First-principles data

Formula  System  Theory  Remark  Result
bare TiN(100)  Al atom (in CH3Al; bonded to C, and to N of the surface) of the adsorbed product of the step AlMe2* → AlMe* + Me* (earlier: AlMe3 monomer dissociates at its bond to Me), coverage 0.86 per nm²  r2SCAN+rVV10  the program warned about the relaxation's electronic state; the product may have lower forms  bond length Al-C 2.03 Å; bond length Al-N (to the surface) 1.93 Å; height above the adsorbate-free surface's top heavy atom 1.9 Å
OH/H-terminated Si₀.₅Ge₀.₅(100) (OH on Si and H on Ge of each dimer, alternating sides along the row)  Al atom (in C4H10Al; bonded to 2 C, and to O of the surface) of reacted AlEt3 (split into C4H11AlO (with OH from the slab, with no bond to the surface) and C2H5 (on Si)), surface concentration Γ = 0.82 nm⁻²  r2SCAN+rVV10  one random arrangement of the alloy; other products may be lower  bond length Al-C 1.95 Å; bond length Al-O (to the surface) 1.73 Å; height above the adsorbate-free surface's top heavy atom 2.2 Å